Simulation summary

Crystal & System & Functional & Remark & Segregation energy ΔE_seg from a bulk Rh substitutional site (negative if bound) [eV] \\
\hline
Nb in fcc Rh at the Σ = 11 symmetric tilt boundary, GB plane (113), rotation axis [1-10] & Rh substitutional site, 2.3 Å off the boundary plane, 1 solute/0.84 nm² & DFT (r2SCAN) & this method missed its lab check & 0.00 \\
Al segregated to the coincidence interface between Rh(111) and TiN(001) & substitution at the most open Rh site, coverage one solute per 1.00 nm², 16 and 11 surface cells matched, relative rotation 4.3°, TiN strained 2.4% and -0.8% & DFT (r2SCAN) & not checked against measurements; an idealized interface, with no sites tried inside the TiN & -0.07 \\